DFT results

Au9In4 in P-43m
functional: r²SCAN
states at Fermi level with spin-orbit coupling: 0.14 per eV per atom